Calculated properties

## InGaZnO4 in a low-density amorphous state at 4.75 g/cm³, 96 O atoms, melt-quench model no. 6, without defects
DFT (r2SCAN) results
remark: such values missed their lab check; a learned potential made the glass
mean absolute ¹⁷O quadrupolar coupling constant C_Q over all sites: 4.32 MHz
mean oxygen-17 quadrupolar coupling magnitude C_Q for the 70 atoms with 3 metal nearest neighbours: 4.96 MHz
mean oxygen-17 quadrupolar coupling magnitude C_Q for the 26 atoms with 4 metal nearest neighbours: 2.57 MHz